Li₁₆N₈Nb₂O in R-3 by PBE0 => theoretical largest energy gap near the Fermi level 5.227 eV, theoretical gap between the highest occupied and lowest unoccupied levels 5.227 eV
Hf₂S₈TiZr in C2/m by MACE-MPA-0+D3(BJ) (machine-learned potential) => B0 46 GPa
Ga₂SSe₂ in P1 by PET-MAD-S 1.6+D3(BJ) (machine-learned potential) => B0 40 GPa
ordered TiSi₀.₇₅Ge₀.₂₅ in Fmmm, V_{Ge}× center, 32-atom cell, μi = μi(pure element) by MACE-MPA-0 (machine-learned potential) => energy of formation 1.52 eV